Simulation summary

[r²SCAN] β-diplatinum silicide: nearest neighbours (Pt–Si) = 2.36 Å
[r²SCAN] Ca₂TiIr₃Ge₄ (P4̄m2): absorption of a small sphere in water (400 to 700 nm) = 22 μm²/μm³, absorption of a small sphere in water (700 to 1350 nm) = 5.7 μm²/μm³
[r²SCAN+rVV10 shifted to the HSE06 gap] C₆H₉ClN₂O₆S (P2₁): onset of direct absorption at 1 per μm = 5.19 eV, calculated onset above band gap = 0.11 eV, onset of direct absorption at 10 per μm = 5.27 eV, direct absorption at 589 nm = 0.00 per μm, efficiency of an ideal solar cell 0.5 μm thick by direct absorption = 0.0 %
[r²SCAN] Mg₅Si₂O₈F₂ (P2₁/c): bulk modulus = 125 GPa